Sb₂OSSe (space group C2/m)
functional: HSE06+D3
mean interlayer distance: 5.463 Å

NbMoSe₂Te₂ (space group Cm)
functional: r²SCAN+D3(BJ)
mean interlayer distance: 6.555 Å

Pb₂CdO₂Cl₂ (space group C2/m)
functional: r²SCAN+rVV10
mean interlayer distance: 6.391 Å

ordered W₀.₂Mo₀.₈Se₂ (space group Cm)
functional: r²SCAN+D3(BJ)
mean interlayer distance: 6.501 Å

MoVS₄ (space group Cm)
functional: r²SCAN+D3(BJ)
mean interlayer distance: 5.934 Å

SnMoSe4 (space group Cm)
functional: r²SCAN+rVV10
mean interlayer distance: 6.058 Å

MnS₆F₂ (space group C2/m)
functional: HSE06+D3
remark: not the ground state
mean interlayer distance: 5.474 Å

ordered W₀.₅Mo₀.₅S₁.₅Se₀.₅ (space group Pm)
functional: rev-vdW-DF2
mean interlayer distance: 6.254 Å

SnPt3S8 (space group P2/m)
functional: HSE06+D3
mean interlayer distance: 5.524 Å

Sb2SeTe2 (space group P21/m)
functional: HSE06+D3
mean interlayer distance: 10.15 Å

ordered W₀.₅Mo₀.₅SeTe (space group C2/m)
functional: HSE06+D3
mean interlayer distance: 6.802 Å

InGa3TeSe3 (space group Cm)
functional: HSE06+D3
mean interlayer distance: 8.509 Å

Sn₂ZrF₈ (space group C2/m)
functional: rVV10
mean interlayer distance: 4.723 Å

HfVS₂Se₂ (space group Pm)
functional: r²SCAN+D3(BJ)
mean interlayer distance: 5.963 Å

ordered HfS₁.₄Se₀.₆ (space group Cm)
functional: r²SCAN+D3(BJ)
mean interlayer distance: 6.004 Å

VSn3S3Se5 (space group Pm)
functional: rVV10
mean interlayer distance: 5.975 Å